With HISS, we obtain for a threefold-coordinated In atom (two P neighbors, one O neighbor, one dangling bond) near the HfO2/In-terminated InP(001) interface (0.9 Å into the InP from interface 2, the lower cation-terminated (001) face of InP against HfO2, total charge +1, reaction: In-H + H in a bond of the channel → bare In + H2) (remark: one path at one site in one model; the bonds that change differ from those named; not checked against measurements) an E(TS) − E(neutral DB) − E(H2, gas) − E(hole at InP VBM) of -0.46 eV.